Computed values

ωB97M-V//ωB97X-D3(BJ) run on Cl atom loss from gaseous TiCl4(PH3) to form TiCl3(PH3) (remark: not checked against measurements) finished: bond dissociation energy at 0 K = 3.05 eV